{"compound": "Y2Ge (100) surface", "space_group": "Pnma", "method": "DFT (r2SCAN)", "surface energy γ [J m-2]": 1.03}
{"compound": "Li4F3 (01-15) surface", "space_group": "R-3m", "method": "r2SCAN+D4", "surface energy γ [J m-2]": 0.44}
{"compound": "ordered Cd0.125Zn0.875SnAs2 (112) surface", "space_group": "I-4", "method": "DFT (r2SCAN)", "surface energy γ [J m-2]": 0.71}
{"compound": "AcZn", "space_group": "Pm-3m", "system": "(110) surface", "method": "DFT (r2SCAN)", "surface energy γ [J m-2]": 0.75}
{"compound": "SrTi2O5", "space_group": "Pmmn", "system": "(010) surface", "method": "DFT (r2SCAN)", "surface energy γ [J m-2]": 0.92}
{"compound": "Ta3Tc", "space_group": "P4/mmm", "system": "(110) surface", "method": "DFT (r2SCAN)", "surface energy γ [J m-2]": 2.98}
{"compound": "Y2GaSbO7", "space_group": "Imma", "system": "(011) surface", "method": "DFT (r2SCAN)", "remark": "may be polar", "surface energy γ [J m-2]": 1.34}
{"compound": "Bi3InO7 (100) surface", "space_group": "C2221", "method": "DFT (r2SCAN)", "remark": "perhaps lowered by a distortion", "surface energy γ [J m-2]": 0.64}
{"compound": "Sc6IrAg5 (021) surface", "space_group": "Cmmm", "method": "DFT (r2SCAN)", "surface energy γ [J m-2]": 1.29}
{"compound": "PbGe7 (311) surface", "space_group": "P-43m", "method": "DFT (LDA)", "surface energy γ [J m-2]": 0.85}
{"compound": "Fe3Pd8", "space_group": "Cmmm", "system": "(021) surface", "method": "DFT (r2SCAN)", "surface energy γ [J m-2]": 1.93}
{"compound": "LiSr17Cu18P18 (10-11) surface", "space_group": "P3m1", "method": "DFT (r2SCAN)", "surface energy γ [J m-2]": 0.93}
{"compound": "Zr4Ti3 (0001) surface", "space_group": "P63/m", "method": "DFT (r2SCAN)", "surface energy γ [J m-2]": 1.84}
{"compound": "Fe2Co3Ga (10-14) surface", "space_group": "P-3m1", "method": "RPBE", "surface energy γ [J m-2]": 1.94}
{"compound": "Sr3Pt2Zn3 (010) surface", "space_group": "Cmcm", "method": "DFT (r2SCAN)", "surface energy γ [J m-2]": 0.47}
{"compound": "BaMg6Si2 (001) surface", "space_group": "P4/mmm", "method": "DFT (r2SCAN)", "surface energy γ [J m-2]": 0.75}
{"compound": "PdCuZn3 (001) surface", "space_group": "Pnma", "method": "DFT (r2SCAN)", "surface energy γ [J m-2]": 1.39}
{"compound": "Zr3O (11-26) surface", "space_group": "R32", "method": "DFT (LDA)", "surface energy γ [J m-2]": 1.97}
{"compound": "ZrGeTe3 (001) surface", "space_group": "Pnma", "method": "DFT (r2SCAN)", "surface energy γ [J m-2]": 0.04}
{"compound": "CdIn4As4Se (11-20) surface", "space_group": "R3m", "method": "r2SCAN+rVV10", "surface energy γ [J m-2]": 0.65}
{"compound": "TiPtZn2 (110) surface", "space_group": "Fm-3m", "method": "DFT (r2SCAN)", "surface energy γ [J m-2]": 1.60}
{"compound": "PbTeO3 (100) surface", "space_group": "P41", "method": "r2SCAN+rVV10", "surface energy γ [J m-2]": 0.40}
{"compound": "MgNbFe4 (100) surface", "space_group": "F-43m", "method": "DFT (r2SCAN)", "surface energy γ [J m-2]": 2.21}
{"compound": "nickeline (NiAs)", "system": "(10-11) surface, spin polarisation off", "method": "DFT (r2SCAN)", "surface energy γ [J m-2]": 0.89}
{"compound": "Sr3InO (110) surface", "space_group": "Pm-3m", "method": "DFT (r2SCAN)", "surface energy γ [J m-2]": 0.67}
{"compound": "ZrNiAl-type GdPdAl (11-21) surface", "method": "DFT (r2SCAN)", "surface energy γ [J m-2]": 1.26}
{"compound": "Na2In2GeSe6 (100) surface", "space_group": "Cc", "method": "r2SCAN+rVV10", "remark": "may be polar", "surface energy γ [J m-2]": 0.46}
{"compound": "HfTi4N6", "space_group": "Cmcm", "system": "(013) surface", "method": "DFT (r2SCAN)", "surface energy γ [J m-2]": 2.06}
{"compound": "β-Bi2Ti4O11 (100) surface", "method": "DFT (r2SCAN)", "surface energy γ [J m-2]": 0.85}
{"compound": "CuGa15Si16O48 (10-11) surface", "space_group": "P31m", "method": "DFT (r2SCAN)", "surface energy γ [J m-2]": 1.20}
{"compound": "Ca2Mg2Al15 (0001) surface", "space_group": "R-3m", "method": "DFT (r2SCAN)", "surface energy γ [J m-2]": 0.79}
{"compound": "InSnSb (0001) surface", "space_group": "P3m1", "method": "RPBE", "surface energy γ [J m-2]": 0.22}